PBE gives orthorhombic zinc germanium nitride (Pna21) (-1.5% equibiaxial strain in (001)) an electron effective mass of 0.19 m_0. PBEsol gives magnesium cadmium tin oxide (MgCdSn2O6) (R3) an electron effective mass of 0.21 m_0. r2SCAN gives silver mercury bismuth sulfide (AgHgBiS3) (Cc) (remark: doubtful) an electron effective mass of 0.64 m_0. PBE predicts that Ga2B2N3As (Pmm2) (at 8 GPa) has an electron effective mass of 0.41 m_0. r²SCAN+rVV10 predicts that Sc3B4N7 (Cm) (pressure: 2 GPa) has an electron effective mass of 0.59 m_0. rSCAN predicts that TiGeSi2O8 (P3m1) (pressure: 20 GPa) has an electron effective mass of 0.86 m_0. PBEsol predicts that In3AlP2As2 (Pm) has an electron effective mass of 0.04 m_0. PBE+D3(BJ) predicts that InBNAs (P-6m2) has an electron effective mass of 0.19 m_0.